With BLYP, we obtain for In4AlP4Sb (#44) (+1.5% [010] uniaxial strain) a ΔE vs. the undeformed cell of 1.424 meV atom⁻¹ and a uniaxial stress (tension positive) of 1.097 GPa.
Calculations on Mg2Pb2S3Se (#160) with PET-OMat-S (machine-learned potential) (remark: without LO-TO splitting) yield an ω_max(Γ) of 318 cm^-1.
With PET-OMat-S (machine-learned potential), we obtain for YAgAs (#187) (remark: without LO-TO splitting) an ω_max(Γ) of 215 cm^-1.
With PBEsol+SOC, we obtain for KSnH (#11) (remark: without LO-TO splitting) an ω_max(Γ) of 1460 cm^-1.
With HISS, we obtain for CsH2I (Pmmn) a computed band gap Eg of 5.84 eV.
Calculations on CuAlSTe (I212121) with vdW-DF2 (remark: doubtful) yield a harmonic average of the effective mass of holes over crystal directions of 0.338 m0.
With r²SCAN-L, we obtain for GaAl3N4 (P-43m) (-1.5% biaxial strain in the (111) plane) a ΔE vs. the undeformed cell of 7.830 meV atom⁻¹ and an average in-plane stress (tensile positive) of -7.962 GPa.
Calculations on ordered AlP0.75As0.25 (#25) with PBEsol yield a bulk modulus of 83 GPa.
With SOGGA11, we obtain for In3Al4P7 (R3m) an E_f of -0.50 eV atom⁻¹.
Calculations on SnPb3Te4 (#221) with PET-OMAD-S (machine-learned potential) yield a bulk modulus of 44 GPa.
Calculations on PbB2Se4 (#97) with r2SCAN yield a lattice parameter a of 7.534 Å, a unit-cell edge length c of 5.512 Å, a volumetric mass density of 5.782 g/cm3, a nearest-neighbor distance averaged over all atoms of 2.232 Å and an average nearest-neighbor distance around Se (CN = 2) of 2.071 Å.
Calculations on Zr3MoCu2 (#123) with r2SCAN yield an E_f of -0.09 eV atom⁻¹.
With PBEsol, we obtain for TiV2TaSi4 (#25) (remark: without LO-TO splitting) an ω_max(Γ) of 444 cm^-1.
With r2SCAN, we obtain for AcLaTl2S4 (P2/m) a harmonic average of the effective mass of holes over crystal directions of 0.425 m0 and a maximum zone-centre phonon frequency ω_max of the modelled cell of 250.3 cm^-1.
With PBEsol, we obtain for TiTaGe2 (#47) an E_f of -0.34 eV atom⁻¹.
With r2SCAN, we obtain for ScAlN2 (P4/nmm) (remark: without LO-TO splitting) an ω_max(Γ) of 805 cm^-1.
With r2SCAN, we obtain for GaSbO3 (#160) (at 1.5 GPa) (remark: without LO-TO splitting) an ω_max(Γ) of 694 cm^-1.
With r2SCAN, we obtain for Zr2AlN (#12) a computed band gap Eg of 0.00 eV.
Calculations on Zr5TaC2N4 (#187) with PET-OMAD-S (machine-learned potential) yield a GH of 144.0 GPa, a Young's modulus (Voigt–Reuss–Hill average) of 357.5 GPa, an elastic modulus C11 of 435.4 GPa, an elastic modulus C12 of 143.5 GPa, an elastic modulus C13 of 109.2 GPa and an elastic modulus C33 of 476.6 GPa.
Calculations on ScPt5S (#123) with vdW-DF3-opt2 yield a density of states N(E) averaged over approximately EF ± 0.2 eV of 0.442 states/eV per atom.
Calculations on Mg5Ni (P4/mmm) with EAM (force field) (remark: doubtful: it relaxed to a cell whose proportions differ from the given one's by over 8%) yield a bulk modulus of 46 GPa.
Calculations on NiAuAl2 (#160) with EAM (force field) (remark: doubtful: it relaxed to a cell whose proportions differ from the given one's by over 8%) yield a bulk modulus of 110 GPa.
Calculations on Au5InSb (P4/mmm) with PBEsol yield a lowest optical phonon frequency at Γ (imaginary shown as negative) of 41.02 cm^-1, a phonon contribution to the basal-plane electrical resistivity at 300 K of 17.78 uOhm cm, a phonon-induced electrical resistivity in the c direction at 300 K of 19.81 uOhm cm, a λe-ph of 0.625 and an electronic mean free path at T = 300 K of 7.069 nm.
Calculations on K2BaMnBr6 (#164) with r2SCAN yield a net spin moment of 0.50 Bohr magnetons per atom.
Calculations on Nb4AlSnC2 (#187) with PET-OMAD-S (machine-learned potential) yield a bulk modulus of 160 GPa.
With WC, we obtain for B2 LuZn (Pm-3m) a density of states N(E) averaged over approximately EF ± 0.2 eV of 0.880 states/eV per atom, an average vF of 3.765 10⁵ m/s, a directionally averaged bare plasma frequency of 4.774 eV and a ρ × λ (directional average) of 10.06 10⁻¹⁶ Ω m².
Calculations on ZrTi2Ru (#123) with rev-vdW-DF2 yield a density of states N(E) averaged over approximately EF ± 0.2 eV of 0.978 states/eV per atom and an average vF of 3.352 10⁵ m/s.
With r2SCAN, we obtain for Nb2GaP (#166) (lattice parameters set to Zr2GaP values) a density of states N(E) averaged over approximately EF ± 0.2 eV of 0.667 states/eV per atom, an average vF of 3.742 10⁵ m/s, a directionally averaged bare plasma frequency of 4.119 eV, a ħω_p,ab of 4.121 eV, a Drude plasma energy ħω_p along the c axis of 4.116 eV and a ρ × λ (directional average) of 11.94 10⁻¹⁶ Ω m².
With HSE06, we obtain for Ba2SiGeO6 (#4) a computed lowest direct band-gap energy E_dir of 5.907 eV.
With optB88-vdW, we obtain for NbWV2Ge2 (#99) a density of states N(E) averaged over approximately EF ± 0.2 eV of 0.752 states/eV per atom.
Calculations on Ca2MgN2 (#12) with r2SCAN yield a V/N of 17.4 Å3/atom.
With r2SCAN, we obtain for ScCu4Cd (#216) (lattice parameters set to ScCu4In values) a lowest optical phonon frequency at Γ (imaginary shown as negative) of 114.1 cm^-1.